Crystal; Symmetry; Case; Method; Remark; Specific surface energy [J/m^2]
tetragonal CaCu2Al2 intermetallic; I4/mmm; (100) facet, 6.2 Å thick; SevenNet-0 (machine-learned potential); -; 0.94
Ag3In; I4/mmm; (100) surface, 8.3 Å film; DFT-r2SCAN; -; 0.91
tetragonal strontium manganese rhodium germanide SrMnRhGe2; I-4m2; (100) facet, 6.2 Å thick; DFT-HSE06; doubtful: it includes the strain energy of another functional's geometry; 1.11
hexagonal Ag3Cu intermetallic; P-6m2; (11-20) facet, 8.4 Å thick; PET-OMAD-S (machine-learned potential); -; 1.19
orthorhombic Sr3AsSb; Pmmn; (100) facet, 7.1 Å thick; DFT-r2SCAN; -; 0.78
cubic dinickel silicide; Fm-3m; (111) facet, 9.1 Å thick; vdW-DF3-opt1; doubtful: it includes the strain energy of another functional's geometry; 1.69
hexagonal lanthanum zinc aluminum silicide La3ZnAl3Si2; P-62m; (10-10) facet, 6.2 Å thick; SevenNet-l3i5 (machine-learned potential); -; 0.88
rhombohedral Zr6Fe7 intermetallic; R-3m; (10-11) facet, 8.5 Å thick; EAM (force field); -; 2.58
tetragonal Hg2SiTe4; I-42m; (101) facet, 11.1 Å thick; r2SCAN+rVV10+SOC; doubtful: it includes the strain energy of another functional's geometry; 0.26
rhombohedral BaAu2Sn intermetallic; R-3m; (10-10) facet, 8.2 Å thick; r2SCAN+SOC; doubtful: it includes the strain energy of another functional's geometry; 0.62
hexagonal magnesium cadmium zinc selenide MgCdZnSe3; P63mc; (10-10) facet, 7.2 Å thick; DFT-PBEsol; -; 0.34
hexagonal Au2Ag7 intermetallic; P-62m; (10-10) facet, 20.6 Å thick; HSE12s; doubtful: it includes the strain energy of another functional's geometry; 0.73